Simulation summary

Q: What does DD-RSH-CAM give for Cl on the O site (Cl_O) in ZrO2 (zirconia) (Pca2_1, orthorhombic) (at the 4a Wyckoff position with 3 Zr + 1 O neighbours, average distance 2.23 Å) (remark: this charge state isn't settled)?
A: The shortest Cl–Zr bond length, q = -2 is 2.44 Å, the distance of the Cl atom from the lattice site, charge -2 is 0.25 Å, the shortest Cl–Zr bond length, q = -3 is 2.44 Å and the distance of the Cl atom from the lattice site, charge -3 is 0.27 Å.